Calculated properties

PBE+D3(BJ) predicts that CdZnP2S6 (C2) (+1% biaxial strain in the (001) plane) has an E_strained − E_unstrained of 1.545 meV/atom and a mean in-plane stress σ∥ (positive = tensile) of 1.348 GPa. DFT (PBE) predicts that FePtAs (P-62m) (-3.6% biaxial strain in the (0001) plane) (remark: doubtful) has an E_strained − E_unstrained of 14.09 meV/atom. DFT (PBE) predicts that rorisite (CaFCl) (P4/nmm) (biaxial ε∥ = +3.6%, (100) plane) has an E_strained − E_unstrained of 10.39 meV/atom and a mean in-plane stress σ∥ (positive = tensile) of 2.475 GPa. WC predicts that PbSiS3 (R3c) (+2% uniaxial strain along [0001], other dimensions held) has an E_strained − E_unstrained of 0.499 meV/atom and a uniaxial stress (tension positive) of 0.387 GPa. DFT (PBEsol) gives ordered In0.5Ga1.5O3 (Cm) (biaxial ε∥ = -0.5%, (010) plane) an E_strained − E_unstrained of 0.506 meV/atom and a mean in-plane stress σ∥ (positive = tensile) of -1.018 GPa. rigid-ion Morse (force field) gives ZrTi3O8 (P2/m) (-3% biaxial strain in the (010) plane) an E_strained − E_unstrained of 28.84 meV/atom and a mean in-plane stress σ∥ (positive = tensile) of -14.52 GPa. MACE-MPA-0 (machine-learned potential) gives Fe7Co4Ni3 intermetallic (P4mm) (+1.5% shear, axes [110] and [001]) an E_strained − E_unstrained of 1.072 meV/atom and a shear stress σs of 1.951 GPa. GFN1-xTB (tight binding) predicts that hcp metallic silver (biaxially strained by +3% in the (0001) plane, cell otherwise fixed) has an E_strained − E_unstrained of 22.61 meV/atom and a mean in-plane stress σ∥ (positive = tensile) of 5.854 GPa. LAK gives Ga3AsSb2 (I-4m2) (biaxially strained by +3% in the (001) plane, cell otherwise fixed) (remark: doubtful) an E_strained − E_unstrained of 19.41 meV/atom. DFT (PBEsol) gives cadmium titanium tin oxide (Cd2TiSnO6) (R3) (biaxial ε∥ = +1%, (0001) plane) an E_strained − E_unstrained of 2.122 meV/atom and a mean in-plane stress σ∥ (positive = tensile) of 3.034 GPa. MACE-MPA-0 (machine-learned potential) predicts that tin germanide (SnGe5) (Imm2) (biaxially strained by +2.4% in the (100) plane, cell otherwise fixed) has an E_strained − E_unstrained of 12.43 meV/atom and a mean in-plane stress σ∥ (positive = tensile) of 3.064 GPa. PET-OMat-S (machine-learned potential) predicts that sodium lithium tantalum oxide (NaLiTa2O4) (P-3m1) (biaxial ε∥ = -0.8%, (0001) plane) has an E_strained − E_unstrained of 2.033 meV/atom and a mean in-plane stress σ∥ (positive = tensile) of -3.905 GPa. PET-OMat-S (machine-learned potential) predicts that gallium aluminum nitride (Ga5AlN6) (P31m) (uniaxial strain ∥ [11-20]: -1%) has an E_strained − E_unstrained of 1.019 meV/atom and a uniaxial stress (tension positive) of -2.896 GPa. CHGNet 0.3.0 (machine-learned potential) predicts that Ca3WO6 (tricalcium tungstate) (R-3) (biaxial ε∥ = -2%, (0001) plane) has an E_strained − E_unstrained of 4.454 meV/atom and a mean in-plane stress σ∥ (positive = tensile) of -2.491 GPa. CHGNet 0.3.0 (machine-learned potential) predicts that W4Mo3N7 (P-6m2) (+2.4% biaxial strain in the (11-20) plane, other dimensions held) has an E_strained − E_unstrained of 27.88 meV/atom and a mean in-plane stress σ∥ (positive = tensile) of 15.73 GPa. MACE-MPA-0 (machine-learned potential) predicts that rock salt barium monoselenide (Fm-3m) (biaxially strained by +2.4% in the (001) plane, cell otherwise fixed) has an E_strained − E_unstrained of 12.40 meV/atom and a mean in-plane stress σ∥ (positive = tensile) of 2.056 GPa. DFT (PBE) gives MgZnGeO4 (I212121) (uniaxial strain ∥ [010]: -1.2%) an E_strained − E_unstrained of 0.312 meV/atom and a uniaxial stress (tension positive) of -0.550 GPa. MACE-MPA-0 (machine-learned potential) predicts that rock salt silver monochloride (Fm-3m) (biaxially strained by +3% in the (110) plane, cell otherwise fixed) has an E_strained − E_unstrained of 10.28 meV/atom and a mean in-plane stress σ∥ (positive = tensile) of 2.299 GPa. PET-OMAD-S (machine-learned potential) gives ordered Mg0.8Zn0.2O (I4/m) (biaxial ε∥ = +2%, (001) plane) an E_strained − E_unstrained of 6.684 meV/atom and a mean in-plane stress σ∥ (positive = tensile) of 5.351 GPa. MACE-MPA-0 (machine-learned potential) predicts that cubic perovskite SrCoO3 (Pm-3m) (-3% biaxial strain in the (001) plane) has an E_strained − E_unstrained of 6.910 meV/atom and a mean in-plane stress σ∥ (positive = tensile) of -3.796 GPa. PET-OMAD-S (machine-learned potential) gives CdZn4S4Te (R3m) (biaxial ε∥ = +1%, (0001) plane) an E_strained − E_unstrained of 1.648 meV/atom and a mean in-plane stress σ∥ (positive = tensile) of 1.189 GPa. DFT (PBEsol) gives ordered Sn0.5Ge0.5 (Pmma) (uniaxial strain ∥ [100]: -1.6%) an E_strained − E_unstrained of 1.631 meV/atom and a uniaxial stress (tension positive) of -0.960 GPa. GFN1-xTB (tight binding) gives an ultrathin sheet of MoSe2 (molybdenum(IV) selenide) (biaxial in-plane strain ε = -3%) an E_strained − E_unstrained of 18.05 meV/atom and an average in-plane stress (tensile positive) of -3.106 N/m. rigid-ion Morse (force field) gives ordered Mg0.5Zn0.5O (P3m1) (biaxial ε∥ = +3.6%, (0001) plane) (remark: doubtful: it relaxed to a cell whose proportions differ from the given one's by over 8%) an E_strained − E_unstrained of -12.56 meV/atom and a mean in-plane stress σ∥ (positive = tensile) of -8.614 GPa. rev-vdW-DF2 predicts that Sr2Sn2As3Cl3 (Cm) (biaxial ε∥ = -1.5%, (100) plane) has an E_strained − E_unstrained of 2.041 meV/atom and a mean in-plane stress σ∥ (positive = tensile) of -0.727 GPa. DFT (PBE) gives NiAs-type PtSb (P63/mmc) (+2% biaxial strain in the (11-20) plane, other dimensions held) (remark: doubtful) an E_strained − E_unstrained of 14.23 meV/atom. PET-OMAD-S+D3(BJ) (machine-learned potential) gives WMo3S6Se2 (P3m1) (biaxial ε∥ = +1%, (0001) plane) an E_strained − E_unstrained of 2.978 meV/atom and a mean in-plane stress σ∥ (positive = tensile) of 2.788 GPa. PET-MAD-S 1.6 (machine-learned potential) gives Ba3Al3SiGe2 (R32) (biaxial ε∥ = +4.5%, (0001) plane) an E_strained − E_unstrained of 37.96 meV/atom and a mean in-plane stress σ∥ (positive = tensile) of 4.296 GPa. GFN1-xTB (tight binding) gives Ge5Si11 (Pm) (+2% biaxial strain in the (010) plane, other dimensions held) an E_strained − E_unstrained of 10.18 meV/atom and a mean in-plane stress σ∥ (positive = tensile) of 3.379 GPa. DFT (PBEsol) gives ordered AlP0.6As0.4 (I-4m2) (biaxially strained by -2.25% in the (110) plane, cell otherwise fixed) an E_strained − E_unstrained of 12.80 meV/atom and a mean in-plane stress σ∥ (positive = tensile) of -4.464 GPa. DFT-LDA predicts that GeSiO4 (Cmmm) (+2% uniaxial strain along [100], other dimensions held) has an E_strained − E_unstrained of 5.652 meV/atom and a uniaxial stress (tension positive) of 11.06 GPa. DFT (PBE) predicts that InGaAsSb (Pmm2) (-2.4% uniaxial strain along [100]) has an E_strained − E_unstrained of 3.963 meV/atom and a uniaxial stress (tension positive) of -1.742 GPa.